Simulation summary

1. TlCu4Se3 (P4/mmm): r²SCAN+rVV10 net magnetic moment 0.00 μB/atom
2. Mg2NI (I-42d): r2SCAN meta-GGA net magnetic moment 0.00 μB/atom
3. TlBa2Ca2Cu3O9 (P4/mmm): r2SCAN meta-GGA net magnetic moment 0.00 μB/atom
4. Sc4Ni4Si7 (I4/mmm): r2SCAN meta-GGA net magnetic moment 0.00 μB/atom
5. ordered AgTa0.5Nb0.5O3 (P21/c, #14): r2SCAN meta-GGA net magnetic moment 0.00 μB/atom
6. BKN2Na2 (I4/mmm, #139): r2SCAN meta-GGA net magnetic moment 0.00 μB/atom
7. Ag2S4SiSr (I-42m, #121): r2SCAN meta-GGA net magnetic moment 0.00 μB/atom
8. BiPbTi2 (P-6m2, #187): r2SCAN meta-GGA net magnetic moment 0.00 μB/atom
9. Tl2PbSnF6 (R3): r²SCAN+rVV10 net magnetic moment 0.00 μB/atom
10. CrMnNaTe2 (I-4m2, #119): r²SCAN+rVV10 net magnetic moment 0.00 μB/atom
11. dibromogermane (P21, #4): r²SCAN+D4 net magnetic moment 0.00 μB/atom
12. V2PoO7 (F222): r2SCAN meta-GGA net magnetic moment 0.00 μB/atom
13. CsNaPRb (F-43m, #216): r²SCAN+rVV10 net magnetic moment 0.00 μB/atom
14. CoBeSi (Pnma): r2SCAN meta-GGA net magnetic moment 0.00 μB/atom
15. Br4FeTi (P2/m, #10): r²SCAN+U (remark: the magnetic order is undecided) net magnetic moment 0.33 μB/atom
16. NaCaLuF6 (P3): r2SCAN meta-GGA net magnetic moment 0.00 μB/atom
17. As5Cu4Pr2 (I4/mmm, #139): r2SCAN meta-GGA (remark: 4f moments left out) net magnetic moment 0.00 μB/atom
18. CdIBr (R-3): DFT (PBE) net magnetic moment 0.00 μB/atom
19. LiPd3 (Cmmm, #65): DFT (PBEsol) net magnetic moment 0.00 μB/atom
20. C6S8 (P-1): r²SCAN+D4 net magnetic moment 0.00 μB/atom
21. In2LiO6Sb (Pc, #7): r2SCAN meta-GGA net magnetic moment 0.00 μB/atom
22. EuIn (Pm-3m): DFT (PBE) net magnetic moment 0.00 μB/atom
23. CrTiO(PO4) (C2/c): r2SCAN meta-GGA net magnetic moment 0.38 μB/atom
24. B2CrIr2Ti (P-62m, #189): r2SCAN meta-GGA net magnetic moment 0.11 μB/atom; vs lab value: B2CrIr2Ti (phase not stated): saturation moment per atom = 0.0083 μB (2 K, at 5 T)